Calculated properties

When SrAg4As2 (R-3m) is calculated with GGA-PBE, the formation enthalpy is -0.32 eV/atom. When MgZnSe2 (P3m1) is calculated with GGA-PBE (remark: doubtful: it includes the strain energy of another functional's geometry), the formation enthalpy is -0.97 eV/atom. When B5P3As2 (R3m) is calculated with GGA-PBEsol, the formation enthalpy is -0.25 eV/atom. We ran GGA-PBE on Y2Pt2AsSb (R3m) and found that its formation enthalpy is -1.17 eV/atom.